[RPBE] W self-diffusion along the Σ7 (321)[-111] symmetric tilt grain boundary in bcc W (remark: the same calculation in r2SCAN missed its lab check): formation energy of the W vacancy = 2.05 eV, formation energy of the W self-interstitial = 2.17 eV